First-principles data

According to G₀W₀@r²SCAN, before the exciton, Dy4O5S (P-3m1) (remark: 4f levels left out) has a one-shot GW bandgap before subtracting the exciton binding energy of 5.05 eV.
According to r²SCAN, NaPt (P-6m2) has a calculated density of 10.97 g/cc, an energy above the lowest-energy combination of other phases of 101 meV atom⁻¹, a cohesive energy of 3.61 eV atom⁻¹ and a N(E_F) of 0.33 per eV per atom.